DFT results

Ca₂PdIn (P4/mmm, tetragonal) by DFT (LDA) (remark: doubtful) -> mean Fermi velocity 6.702 10⁵ m/s
ZrSnS2Se2 (Pm) by BEEF-vdW -> volume 27.9 Å³ per atom
Ti₅Ge (Cmmm, orthorhombic) by hybrid DFT (HSE06) -> volume 16.4 Å³ per atom
YSc₂AlN₄ (R-3m, rhombohedral) by hybrid DFT (HSE06) -> calculated band gap 1.15 eV
ordered Mg₀.₄Zn₀.₆Se₀.₈Te₀.₂ (Imm2, orthorhombic), under an applied pressure of 2 GPa by DFT-PBEsol (remark: without LO-TO splitting) -> highest zone-center phonon 341 cm⁻¹
NiBiIn₄ (P4/mmm, tetragonal) by optPBE-vdW -> volume 26.8 Å³ per atom
antifluorite dimagnesium germanide (Fm-3m, cubic) by DFT (r2SCAN) -> bulk modulus 57 GPa; vs experimental value: bulk modulus 54.6 GPa (Voigt average from measured stiffnesses)
BaRhCoAs2 (I-4m2) by hybrid DFT (HSE06) -> density of states within about 0.2 eV of the Fermi level 0.390 states/eV per atom, shear modulus (Hill average) 52.84 GPa, Young's modulus (Hill average) 131.7 GPa, elastic constant C11 173.9 GPa, elastic constant C12 56.58 GPa, elastic constant C13 56.92 GPa